First-principles data

formula; symmetry; case; functional; remark; result
LaYAuZn; P4mm; -; PBEsol; without LO-TO splitting; ω_max(Γ) 143 cm-1
cubic calcium gallate (CaGa2O4); Fd-3m; point defect H_i⁰, 28-atom supercell, referenced to the pure elements; OFR2; doubtful: it includes the strain energy of another functional's geometry; defect formation enthalpy ΔHf 1.7 eV